A sheet of InGa2Te3 was studied in PBEsol, where its electron affinity equals 3.6 eV.
Within PET-MAD-S 1.6 (machine-learned potential), Nb$_{4}$VGe$_{3}$ (niobium vanadium germanide) (I4/mcm) is found to have an enthalpy of formation of -0.5 eV per atom.
Within r2SCAN, CaMoSiO$_{5}$ (C2/c) is found to have a largest local spin magnetic moment μ$_{spin}$ of 0.994 μ_B.
Within HSE06, a sheet of CrI3 is found to have a calculated largest energy gap near the Fermi level of 2.071 eV, a calculated highest occupied to lowest unoccupied eigenvalue gap of 2.071 eV and a largest local spin magnetic moment μ$_{spin}$ of 3.298 μ_B.
Ba2Sr3Au2O8 (Fmm2) was studied in SevenNet-l3i5+D3(BJ) (machine-learned potential), where its S-wave velocity of the polycrystalline material equals 2.126 km/s and its Debye temperature from elastic wave velocities equals 280.1 K.
Within HSE06, a neutral Nb-on-Si antisite (10-fold site) in Ti2NbSi6 (C222) (36-atom cell) is found to have a DOS near E$_{F}$ (about ±0.4 eV) of 0.281 states/eV per atom.
The (10-10) surface of LaIrSb (P-62m) (19.4 Å film) was studied in HSE06, where its calculated E$_{gap}$ equals 0.0 eV.
Within PET-OMat-S (machine-learned potential), Pt substituting for Co in MnCo2Sn (Fm-3m) (1 in 16) is found to have a substitutional energy of -0.4 eV.
Within r2SCAN, neutral antisite vanadium on the gold sublattice in Nb-V-Au compound Nb$_{2}$VAu$_{2}$ (I4/mmm) (25-atom supercell) is found to have a DOS near E$_{F}$ (about ±0.4 eV) of 0.809 states/eV per atom.
Within HSE06, the (111) surface of Mg2Rh6C (Fm-3m) (18.1 Å film) is found to have a work function of 4.5 eV.
Within LDA, a (100) slab of La-Ni-Ga compound La$_{2}$Ni$_{2}$Ga (P4/mbm) (10.8 Å thick film) is found to have a calculated E$_{gap}$ of 0.0 eV.
the Li-Mn-Pt-Sn compound LiMnPt$_{2}$Sn$_{2}$ (P-4m2) was studied in r2SCAN, where its DOS near E$_{F}$ (about ±0.4 eV) equals 0.487 states/eV per atom, its spin polarisation in the vicinity of the Fermi level equals -12.41 %, its Hill-averaged shear modulus G$_{H}$ equals 24.55 GPa, its E$_{VRH}$ equals 68.04 GPa, its largest local spin magnetic moment μ$_{spin}$ equals 4.177 μ_B and its alloy formation enthalpy from the F-43m parent compounds LiPtSn and MnPtSn equals 3.348 meV atom⁻¹.
Within MACE-MPA-0 (machine-learned potential), CsAgSnCl6 (P312) is found to have a Hill-averaged shear modulus G$_{H}$ of 3.12 GPa, an E$_{VRH}$ of 8.47 GPa, an elastic tensor component C$_{11}$ of 20.36 GPa, an elastic tensor component C$_{12}$ of 13.57 GPa, an elastic tensor component C$_{13}$ of 6.29 GPa and an elastic tensor component C$_{33}$ of 9.08 GPa.
A film, in (100) orientation, of YSc$_{2}$Sb$_{3}$ (yttrium scandium antimonide) (roughly 8 Å in thickness, a {110} face of the cubic parent, outermost yttrium substituted with lutetium) was studied in r2SCAN, where its calculated E$_{gap}$ equals 0.0 eV.
the (11-20) ZnInAsSe surface (R3m) (16.7 Å thick film) was studied in PET-MAD-S 1.6+D3(BJ) (machine-learned potential), where its surface energy σ equals 0.6 J m-2.
Substitutional lithium on the zinc site (LiZn) (site 1 of 4) in Ir-Cu-Zn compound IrCuZn$_{6}$ (Pmm2) (1 out of 24) was studied in r2SCAN, where its DOS near E$_{F}$ (about ±0.4 eV) equals 0.288 states/eV per atom.